With HSE06 on r2SCAN geometries, we obtain for a Zn atom (bonded to 4 O at 1.89 to 2.08 Å) in amorphous Ga-Zn oxide (Ga:Zn = 1:5) (defect-free, quenched sample 6) (remark: such values missed their lab check; a learned potential made the glass) a quadrupole coupling C_Q of ⁶⁷Zn of -27.6 MHz. With HSE06 on r2SCAN geometries, we obtain for a Zn atom (bonded to 4 O; 3.81 Å from the defect) at an O vacancy holding one H (charge -1; as H on metal; the missing O was bonded to 1 In and 2 Zn; nearest metals Zn at 1.2 Å, In at 1.8 Å, Zn at 2.0 Å, Zn at 3.2 Å and Zn at 3.3 Å) in amorphous In-Ga-Zn oxide (In:Ga:Zn = 2:1:3) (remark: such values missed their lab check; a learned potential made the glass; it may ionize in a larger cell; metals trap two of the electrons, and in HSE06 such forms are almost never as stable as charge +1) a quadrupole coupling C_Q of ⁶⁷Zn of 24.6 MHz. Calculations on a Zn atom (bonded to 4 O at 1.85 to 2.07 Å) in amorphous In-Ga-Zn-O (In:Ga:Zn = 1:4:1) (defect-free, melt-quenched sample 7) with HSE06 on r2SCAN geometries (remark: such values missed their lab check; a learned potential made the glass) yield a quadrupole coupling C_Q of ⁶⁷Zn of 40.4 MHz. With r2SCAN, we obtain for a Zn atom (bonded to 3 O and 1 H; to 4 O without the defect; 1.63 Å from the defect) at an O vacancy holding one H (charge -1; as H on metal; the missing O was bonded to 3 Zn; nearest metals Zn at 1.7 Å, Zn at 1.7 Å, Zn at 2.8 Å, Zn at 3.1 Å and In at 3.1 Å) in a-InZnO (In:Zn = 1:2) (remark: such values missed their lab check; a learned potential made the glass; it may ionize in a larger cell; metals trap two of the electrons, and in HSE06 such forms are almost never as stable as charge +1; includes a lasting rearrangement of the glass) a quadrupole coupling C_Q of ⁶⁷Zn of 9.5 MHz and a field-gradient asymmetry η of 0.18. With r2SCAN, we obtain for a Zn atom (bonded to 4 O; 3.30 Å from the defect) at interstitial H (charge -1; as H on metal; nearest metals Zn at 1.7 Å, In at 1.9 Å, In at 2.7 Å, In at 3.1 Å and In at 3.2 Å) in a-InZnO (In:Zn = 2:1) (remark: such values missed their lab check; a learned potential made the glass; usually not the lowest form at this charge; the sign means little, as η is near 1) a quadrupole coupling C_Q of ⁶⁷Zn of -20.3 MHz and a field-gradient asymmetry η of 0.99. Calculations on a Zn atom (bonded to 5 O; 3.58 Å from the defect) at an O vacancy holding one H (charge -1; as H on metal; the missing O was bonded to 1 In and 3 Zn; nearest metals In at 1.5 Å, Zn at 1.8 Å, Zn at 1.9 Å, Zn at 2.2 Å and In at 3.3 Å) in a-InZnO (In:Zn = 1:3) with LAK on r2SCAN geometries (remark: such values missed their lab check; a learned potential made the glass; it may ionize in a larger cell; metals trap two of the electrons, and in HSE06 such forms are almost never as stable as charge +1) yield a quadrupole coupling C_Q of ⁶⁷Zn of -12.4 MHz. With HSE06 on r2SCAN geometries, we obtain for a Zn atom (bonded to 4 O; 3.57 Å from the defect) at interstitial H (charge -1; as H on metal; nearest metals Zn at 1.7 Å, Zn at 1.8 Å, Zn at 2.9 Å, Zn at 2.9 Å and In at 3.1 Å) in amorphous In-Ga-Zn-O (In:Ga:Zn = 5:1:6) (remark: such values missed their lab check; a learned potential made the glass; usually not the lowest form at this charge) a quadrupole coupling C_Q of ⁶⁷Zn of 28.0 MHz. With LAK on r2SCAN geometries, we obtain for a Zn atom (bonded to 4 O; 3.94 Å from the defect) at interstitial H (charge +1; as a hydroxyl; nearest metals In at 2.5 Å, Zn at 2.5 Å, Zn at 2.6 Å, Zn at 2.8 Å and Zn at 2.8 Å) in a-InZnO (In:Zn = 1:5) (remark: such values missed their lab check; a learned potential made the glass; includes a lasting rearrangement of the glass) a quadrupole coupling C_Q of ⁶⁷Zn of 34.4 MHz.